Computed values

1. monoclinic indium gallium aluminum nitride (InGa$_4$AlN$_6$) (Cm), neutral O interstitial defect, 36-site supercell, all Δμ = 0 relative to the elemental phases: GGA-PBEsol formation energy 1.24 eV
2. monoclinic ordered Ge$_{0.9375}$Si$_{0.0625}$ (Pm), neutral missing Ge atom (site 14 of 15), 32-site supercell, μ_Ge at the Ge-rich limit: r2SCAN meta-GGA (remark: doubtful: it includes the strain energy of another functional's geometry) formation energy 2.80 eV
3. orthorhombic ordered Mo$_{0.5}$W$_{0.5}$Si$_2$ (Cmmm), neutral Mo on the W site, 36-site supercell, all Δμ = 0 relative to the elemental phases: r²SCAN+rVV10 (remark: doubtful: it includes the strain energy of another functional's geometry) formation energy -0.47 eV
4. trigonal NbSi$_3$C$_4$ (P3m1), neutral missing Si atom (site 1 of 3), 32-site supercell, all Δμ = 0 relative to the elemental phases: optB88-vdW (remark: doubtful: it includes the strain energy of another functional's geometry) formation energy 6.19 eV
5. Hf2N2S (Immm), neutral S vacancy, 25-atom cell, from the pure elements: GGA-PBE (remark: doubtful: it includes the strain energy of another functional's geometry) formation energy 4.29 eV
6. GaP (R-3m), neutral Ga-on-P antisite, 28-atom cell, Ga-rich: MACE-MPA-0 (machine-learned potential) formation energy 0.50 eV
7. monoclinic ordered Sn$_{0.5}$GeSi$_{1.5}$N$_4$ (Pm), neutral Sn self-interstitial, 42-site supercell, all Δμ = 0 relative to the elemental phases: GGA-PBEsol (remark: doubtful: it includes the strain energy of another functional's geometry) formation energy 3.12 eV
8. tetragonal ordered GaP$_{0.5}$Sb$_{0.25}$As$_{0.25}$ (I$\bar{4}$), neutral Ga on the As site, 40-site supercell, all Δμ = 0 relative to the elemental phases: r2SCAN meta-GGA formation energy 2.19 eV
9. monoclinic platinum nickel silicide (Pt$_3$Ni$_5$Si$_8$) (Pm), neutral Si self-interstitial, 32-site supercell, all Δμ = 0 relative to the elemental phases: GGA-PBEsol (remark: doubtful: it includes the strain energy of another functional's geometry) formation energy 1.66 eV
10. Y2TaNbO8 (C2), neutral O interstitial, 24-atom cell, from the pure elements: TPSS (remark: doubtful: it includes the strain energy of another functional's geometry) formation energy 1.48 eV
11. rhombohedral ordered MgSn$_{0.5}$Ge$_{0.5}$O$_3$ (R3), neutral missing Mg atom (site 1 of 2), 40-site supercell, all Δμ = 0 relative to the elemental phases: PBE+D3 (remark: doubtful: it includes the strain energy of another functional's geometry) formation energy 9.12 eV
12. trigonal ordered HfS$_{0.5}$Se$_{0.75}$Te$_{0.75}$ (P3m1), neutral missing Se atom (site 2 of 3), 36-site supercell, all Δμ = 0 relative to the elemental phases: PBE+D3(BJ) formation energy 3.74 eV